DFT results

Calculations on an O atom (neighbours Ga at 1.88 Å (which has 5 O), Ga at 1.96 Å (5 O), In at 2.19 Å (6 O), In at 2.33 Å (6 O)) in a-InGaO (In:Ga = 1:5) (defect-free, melt-quenched sample 4, broadened by 1 eV, energy scale aligned to the experimental peak of ZnO) with r2SCAN with a full core hole (remark: not checked against measurements; a learned potential made the glass) yield an O K-edge XAS peak cross-section (1st of 3 peaks) of 1.60 Mb, an O K-edge XAS peak cross-section (peak 2 of 3) of 0.68 Mb and an oxygen K-edge X-ray absorption cross section at peak 3 of 3 of 0.73 Mb.